DFT results

Task: estimate the HSE06 at r2SCAN's lattice result for a defect pair of an oxygen monovacancy and silicon on the hafnium site (V_O–Si_Hf) in HfZrO₄ in Pc (polar orthorhombic phase, Hf and Zr in alternate (001) planes, charge +2, at a 3-fold site of O, C1 symmetry, local vibrational mode: the 2nd highest of 2) (remark: its lab check passed, but had no case like this; may lie within the host's longitudinal optical band).
Answer: harmonic vibrational frequency 831 cm⁻¹